Simulation summary

NbAs (I41md) by r2SCAN+rVV10 → magnetization M 0.0 μB per atom
CaSrSi (Pnma) by r2SCAN+U → magnetization M 0.0 μB per atom
TiLa3O(211) surface (Pm-3m) by r2SCAN+rVV10 → E_surf 1.1 J m⁻²
Sc2CeS4(023) surface (Cmcm) by DFT (r2SCAN) → E_surf 0.7 J m⁻²
Zn2Cd2Te3Se (C2) by strained cells' levels (r2SCAN, without spin-orbit coupling) → electron deformation potential 5.6 eV
ZnBeSi2P4 (I-4), temperature: 600, bands: hse06, doping: 19 by r2SCAN's bands fitted to HSE06's (with spin-orbit coupling) → signed HSE06+SOC energy gap of the underlying bands (negative = overlap) 1.95 eV
hexagonal Laves phase Ir2Mg by G0W0 from r2SCAN → inelastic lifetime τ of 2 eV electrons in the G0W0 approximation 6.4 fs, electron IMFP at 2 eV (G0W0) 2.5 nm, electron IMFP at 5 eV (G0W0) 1.3 nm, G0W0 quasiparticle lifetime of holes 2 eV below the Fermi level 3.2 fs, hole λ_inel (2 eV, G₀W₀) 1.5 nm
chalcopyrite AlCuSe2 by r2SCAN+rVV10, Reuss's bound at 300 K → Reuss bulk modulus at 300 K from dispersion-corrected r2SCAN 72.4 GPa; vs measured: bulk modulus 84 GPa (chalcopyrite)
Zn11AuY (C2/m) by DFT (r2SCAN) → calculated density 8.28 g/cc, energy relative to competing phases 21 meV atom⁻¹, E_coh 2.06 eV atom⁻¹, total density of states (TDOS) at EF 0.25 per eV per atom
RuSmGe (P4/nmm) by DFT (r2SCAN) → calculated density 8.71 g/cc, energy relative to competing phases 33 meV atom⁻¹, total density of states (TDOS) at EF 0.70 per eV per atom
Sr2Ge3O8 (C2/m) by DFT (r2SCAN) → theoretical electronic band gap 3.5 eV
InSbSe (Pnma), temperature: 600, bands: hse06, carriers: holes, doping: 19 by r2SCAN's bands fitted to HSE06's (with spin-orbit coupling) → electronic band gap used (HSE06 hybrid functional, spin-orbit effects included) 1.39 eV
Y2NiAu (Amm2) by DFT (r2SCAN) → volume per atom 22 Å3/atom
AlAgGeSe4 (I-4) by r2SCAN+rVV10 → bulk modulus B 40 GPa
AlCdCuTe3 (C2221), temperature: 300 by DFT (r2SCAN) → c-axis κ_lat at 300 K from first-principles Boltzmann transport (r²SCAN) 5.00 W/m·K
MnNiP2O7 (C2) by r2SCAN+U → volume per atom 11 Å3/atom